At the HSE level, the (10-10) facet of FePt$_3$ (P6$_3$/mmc) (9.5 Å thin film) shows a density of states within about 0.2 eV of the Fermi energy of 0.369 states/eV per atom, a spin polarization near the Fermi level of -40.95 % and a maximum atom-resolved spin moment of 3.808 μ_B.
At the r²SCAN level, Au2GeSb (Pmmn) shows a density of states within about 0.2 eV of the Fermi energy of 0.391 states/eV per atom.